DFT results

r²SCAN+U gives FeO2 (C2/m) a rigidity modulus of 53 GPa and a Young's modulus (Y) of 127 GPa. Boltzmann equation in r²SCAN+rVV10 gives tetragonal MgGeN2 (I-42d) (temperature: 300) an average κL at 300 K (BTE, r2SCAN) of 68.70 W/mK, a lattice thermal conductivity along the least conductive direction at 300 K (dispersion-corrected r2SCAN) of 66.8 W/mK, a lattice thermal conductivity anisotropy ratio κ_max/κ_min at 300 K (BTE, r2SCAN) of 1.08, a r2SCAN Boltzmann-equation mean phonon linewidth relative to frequency at 300 K of 0.36 % and a relative coherence contribution to the lattice thermal conductivity at 300 K (BTE, r2SCAN) of 0.53 %. r²SCAN gives tetragonal SrAg2Sn2 (I4/mmm) a ρ_calc of 6.98 g/cm³, an E_hull (compound itself excluded from the hull) of -11 meV atom⁻¹, a crystal binding energy relative to isolated atoms of 3.17 eV per atom and a N(EF) of 0.31 per eV per atom. G0W0 from PBEsol predicts that trigonal Fe4CoCu (P3m1) has a G0W0/PBEsol hot-electron lifetime at 2 eV of 3.3 fs, a PBEsol+G₀W₀ inelastic mean free path (IMFP) of 2 eV electrons of 0.9 nm, a PBEsol+G₀W₀ inelastic mean free path (IMFP) of 5 eV electrons of 1.1 nm, a hole lifetime at 2 eV (G0W0 on PBEsol) of 3.8 fs, a hot-hole inelastic scattering length at 2 eV by G0W0 starting from PBEsol of 0.5 nm and an IMFP of majority-spin electrons relative to minority-spin electrons at 2 eV (single-shot GW, PBEsol orbitals) of 32.1. r²SCAN predicts that rhombohedral PbHfO3 (R3c) has a formation energy from the elements of -2.8 eV per atom. Boltzmann equation in the hybrid HSE06 predicts that orthorhombic Ag2AuIrS4 (Pbam) (temperature: 300) has an average κL at 300 K (HSE06, BTE) of 9.69 W/mK, a smallest principal value of the lattice thermal conductivity tensor at 300 K (HSE06) of 4.60 W/mK, a HSE06 anisotropy ratio (max/min) of the lattice thermal conductivity at 300 K of 3.7, a mean phonon Γ/ω (HSE06, 300 K) of 0.7 % and an off-diagonal fraction κOD/κL at 300 K from phonon Boltzmann transport at the HSE06 level of 0.92 %. r²SCAN predicts that tetragonal Rb3Zn4As4Br (P4/mmm) has a net spin moment of 0.0 μ_B/atom. r²SCAN gives rhombohedral Rb3NaEr2(IO3)F9 (R3m) a cell volume per atom of 18 Å^3/atom. HSE predicts that monoclinic ThTeSe2 (Pm) has a HSE06 minimum same-k energy spacing from the lowest conduction band to the next near the conduction band minimum (up to 5 eV) of 0.26 eV, an average effective mass of the heavier carrier (HSE06) of 1.52 m₀ and an electron–hole directional contrast (HSE06) of 11.6. r²SCAN+rVV10 predicts that the (011) facet of orthorhombic Nb5SiSb2 (Pnma) (remark: perhaps lowered by a distortion) has an E_surf of 1.6 J m⁻². r²SCAN, harmonic gives Bi2ZnO6 (P42/mnm) a min. optical phonon freq. at Γ (DFT-r2SCAN, neg. if imag.) of 64 1/cm, a r2SCAN frequency of the highest-lying Γ phonon before the LO-TO correction of 664 1/cm, a lowest r2SCAN vibrational frequency among modes that double the unit cell (negative for an imaginary mode) of 41 1/cm, a r²SCAN minimum phonon frequency (negative if imaginary, otherwise set to 0) of 0 1/cm, an ω_max (r2SCAN) of 670 1/cm and a mean phonon wavenumber at the r²SCAN level of 317 1/cm. r²SCAN gives cubic Li3YMg4 (Im-3m) a ρ_calc of 1.78 g/cm³ and a crystal binding energy relative to isolated atoms of 1.89 eV per atom. HSE gives monoclinic PtGeO4 (P2/m) a theoretical band gap of 1.4 eV. r²SCAN+rVV10 predicts that Cs3TaTe2S2 (Pnma) has a bulk modulus of 15 GPa. r²SCAN predicts that PbSnO4 (Cmmm) (carriers: electrons, per-atom: 0.05) has a r2SCAN-calculated critical temperature for superconductivity at an electron doping level of 0.05 per atom of 0.0 K, a Tc (anisotropic, r2SCAN, 0.05 e⁻/atom doping) of 0.0 K, a r2SCAN electron-phonon coupling constant λ at a doping of 0.05 electrons per atom of 0.21 and a logarithmic average phonon frequency ω_log at a doping of 0.05 electrons per atom in r2SCAN of 42.8 meV. r²SCAN+rVV10 predicts that La3Sb2Te (Immm) has a formation energy from the elements of -1.7 eV per atom.